1. fourth intermediate in the aqueous cleavage of the Si-O bond of Si(OSiH3)2(OH)-OSiH3 (a cluster model of SiO2) by NH3, 3 further explicit waters, etchant at 1 mol/L, associative path; at this point: adduct: ωB97M-V/SMD//B3LYP-D4 Si-O Wiberg bond order (bond to the leaving group) 0.30, intrinsic atomic orbital partial charge on the central silicon atom 1.80 e, IAO-derived partial atomic charge on the O being displaced -0.84 e, Wiberg index of the Si–N bond just formed 0.43
2. intermediate in the aqueous cleavage of the Si-O bond of Si(NH2)3-OSiH3 (a cluster model of silicon oxynitride) by OH⁻, 3 further explicit waters, etchant at 1 mol/L, associative path; at this point: adduct: ωB97M-V/SMD//B3LYP-D4 Si-O Wiberg bond order (bond to the leaving group) 0.50, intrinsic atomic orbital partial charge on the central silicon atom 1.73 e, IAO-derived partial atomic charge on the O being displaced -1.04 e
3. second transition state of F⁻ attack on the SiO$_2$ model cluster Si(OSiH$_3$)$_2$Cl-OSiH$_3$ in aqueous solution (Si–O cleavage pathway), 3 further explicit waters, etchant at 1 mol/L, associative path; at this point: Si-O breaks: ωB97M-V/SMD//B3LYP-D4 Si-O Wiberg bond order (bond to the leaving group) 0.10, intrinsic atomic orbital partial charge on the central silicon atom 1.81 e, IAO-derived partial atomic charge on the O being displaced -1.04 e
4. the second transition state in the aqueous cleavage of the Si-O bond of Si(OH)2F-OSi(OH)3 (a cluster model of SiO2) by HF with acetic acid, 3 further explicit waters, etchant at 1 mol/L, its parts already together, associative path; at this point: 2 H transfers: ωB97M-V/SMD//B3LYP-D4 Si-O Wiberg bond order (bond to the leaving group) 0.46, intrinsic atomic orbital partial charge on the central silicon atom 1.97 e, IAO-derived partial atomic charge on the O being displaced -0.93 e
5. intermediate state in Si-O bond cleavage by HF$_2$⁻(aq) in SiO$_2$ represented by the cluster Si(OH)$_2$F-OSiH$_3$, 3 further explicit waters, etchant at 1 mol/L, associative path; at this point: adduct: ωB97M-V/SMD//B3LYP-D4 Si-O Wiberg bond order (bond to the leaving group) 0.68, intrinsic atomic orbital partial charge on the central silicon atom 1.95 e, IAO-derived partial atomic charge on the O being displaced -1.02 e
6. second intermediate in the aqueous cleavage of the Si-O bond of Si(OSi(OH)3)(OH)2-OSi(OH)3 (a cluster model of SiO2) by HF2⁻, 3 further explicit waters, etchant at 1 mol/L, associative path; at this point: adduct: ωB97M-V/SMD//B3LYP-D4 Si-O Wiberg bond order (bond to the leaving group) 0.37, intrinsic atomic orbital partial charge on the central silicon atom 1.94 e, IAO-derived partial atomic charge on the O being displaced -0.89 e, Wiberg index of the Si–F bond just formed 0.52
7. third intermediate in the aqueous cleavage of the Si-O bond of Si(OH)F2-OSiH3 (a cluster model of SiO2) by two HF, 3 further explicit waters, etchant at 1 mol/L, its parts already together, associative path; at this point: adduct: ωB97M-V/SMD//B3LYP-D4 (remark: a structure keeps a stray imaginary mode) Si-O Wiberg bond order (bond to the leaving group) 0.67, intrinsic atomic orbital partial charge on the central silicon atom 2.03 e, IAO-derived partial atomic charge on the O being displaced -1.01 e
8. second intermediate in Si–O bond cleavage of Si(OSiH$_3$)(OH)$_2$-OSiH$_3$ (SiO$_2$ cluster model) by HF in water, 2 further explicit waters, etchant at 1 mol/L, associative path; at this point: adduct: ωB97M-V/SMD//B3LYP-D4 Si-O Wiberg bond order (bond to the leaving group) 0.39, intrinsic atomic orbital partial charge on the central silicon atom 1.93 e, IAO-derived partial atomic charge on the O being displaced -0.85 e, Wiberg index of the Si–F bond just formed 0.52
9. the first transition state in the aqueous cleavage of the Si-O bond of Si(OH)2-O in the ring Si(OH)2O(SiH2O)4 (a cluster model of SiO2) by water, 3 further explicit waters, in pure water, associative path; at this point: Si-O forms: ωB97M-V/SMD//B3LYP-D4 Si-O Wiberg bond order (bond to the leaving group) 0.62, intrinsic atomic orbital partial charge on the central silicon atom 1.89 e, IAO-derived partial atomic charge on the O being displaced -1.03 e, Wiberg bond index (WBI) for the incipient Si–O bond 0.24
10. fourth intermediate in the aqueous cleavage of the Si-O bond of SiF3-OSiF3 (a cluster model of SiO2) by HF2⁻, 3 further explicit waters, etchant at 1 mol/L, associative path; at this point: adduct: ωB97M-V/SMD//B3LYP-D4 Si-O Wiberg bond order (bond to the leaving group) 0.49, intrinsic atomic orbital partial charge on the central silicon atom 2.00 e, IAO-derived partial atomic charge on the O being displaced -1.04 e
11. second transition state in the aqueous cleavage of the Si-O bond of Si(OH)2F-OSiH3 (a cluster model of SiO2) by acid hydrolysis with H3O⁺, no further explicit waters, etchant at 1 mol/L, associative path; at this point: Si-O breaks: ωB97M-V/SMD//B3LYP-D4 Si-O Wiberg bond order (bond to the leaving group) 0.04, intrinsic atomic orbital partial charge on the central silicon atom 2.06 e, IAO-derived partial atomic charge on the O being displaced -0.88 e
12. first transition state in the aqueous cleavage of the Si-O bond of Si(OH)3-OH by acetic acid, 3 further explicit waters, etchant at 1 mol/L, associative path; at this point: Si-O forms and H transfer: ωB97M-V/SMD//B3LYP-D4 Si-O Wiberg bond order (bond to the leaving group) 0.70, intrinsic atomic orbital partial charge on the central silicon atom 1.90 e, IAO-derived partial atomic charge on the O being displaced -0.88 e, Wiberg bond index (WBI) for the incipient Si–O bond 0.36
13. TS2 (Si–O bond cleavage, SiO$_2$ model cluster Si(OH)$_2$F-OSiH$_3$, aqueous HF + H$_3$O⁺ etchant), 3 further explicit waters, etchant at 1 mol/L, its parts already together, associative path; at this point: H transfer: ωB97M-V/SMD//B3LYP-D4 Si-O Wiberg bond order (bond to the leaving group) 0.47, intrinsic atomic orbital partial charge on the central silicon atom 1.98 e, IAO-derived partial atomic charge on the O being displaced -0.93 e
14. third transition state in the aqueous cleavage of the Si-O bond of Si(OH)2-O in the ring Si(OH)2O(SiH2O)4 (a cluster model of SiO2) by H3PO4, 3 further explicit waters, etchant at 1 mol/L, associative path; at this point: Si-O breaks: ωB97M-V/SMD//B3LYP-D4 Si-O Wiberg bond order (bond to the leaving group) 0.21, intrinsic atomic orbital partial charge on the central silicon atom 1.90 e, IAO-derived partial atomic charge on the O being displaced -0.86 e
15. the second intermediate in the aqueous cleavage of the Si-O bond of Si(OSiH3)F2-OSiH3 (a cluster model of SiO2) by HO2⁻ (keeping its O-O bond), 3 further explicit waters, etchant at 1 mol/L, associative path; at this point: adduct: ωB97M-V/SMD//B3LYP-D4 Si-O Wiberg bond order (bond to the leaving group) 0.56, intrinsic atomic orbital partial charge on the central silicon atom 1.88 e, IAO-derived partial atomic charge on the O being displaced -1.01 e
16. the third transition state in the aqueous cleavage of the Si-O bond of SiF3-OSi(OH)2F (a cluster model of SiO2) by HF with H3O⁺, 3 further explicit waters, etchant at 1 mol/L, its parts already together, associative path; at this point: H transfer: ωB97M-V/SMD//B3LYP-D4 Si-O Wiberg bond order (bond to the leaving group) 0.43, intrinsic atomic orbital partial charge on the central silicon atom 2.00 e, IAO-derived partial atomic charge on the O being displaced -0.91 e